Crystal & Symmetry & Functional & T$_{CW}$ [K] \\
\hline
K$_{2}$Mn$_{3}$(HPO$_{3}$)$_{4}$ & R$\bar{3}$m & r2SCAN+U & -69 \\